DFT results

## hexagonal ZrFe6Ge6(10-10) (space group P6/mmm, No. 191), terminated by 2 Ge over 4 Fe and, on the other side, terminated by ZrFe2Ge2 over 2 Ge
r²SCAN results
average surface energy of the two slab faces: 1.49 J/m^2
mean tensile surface stress averaged over in-plane directions: 1.4 N/m

## orthorhombic Ta3B4(011) (space group Immm, No. 71), terminated by B over B and B and, on the other side, terminated by Ta over Ta and Ta
r²SCAN results
average surface energy of the two slab faces: 3.70 J/m^2
mean tensile surface stress averaged over in-plane directions: 3.1 N/m

## Fe5Ga (space group Cmmm), (001) surface, ending in 3 Fe over Fe2Ga and, on the other side, ending in Fe2Ga over 3 Fe
r²SCAN results
average surface energy of the two slab faces: 2.21 J/m^2
mean tensile surface stress averaged over in-plane directions: 2.3 N/m

## orthorhombic TiFe6Al6(101) (space group Immm, No. 71), terminated by 2 Al over 4 Fe and, on the other side, terminated by TiFe2Al2 over 2 Al
r²SCAN results
average surface energy of the two slab faces: 2.14 J/m^2
mean tensile surface stress averaged over in-plane directions: 0.3 N/m